{"compound": "LiGaGeO4", "space_group": "R-3", "method": "r²SCAN", "mean Bader basin volume (Li) [Å³]": 3.0, "mean Bader basin volume (Ga) [Å³]": 8.9, "mean Bader basin volume (Ge) [Å³]": 7.8, "mean Bader basin volume (O) [Å³]": 16.3}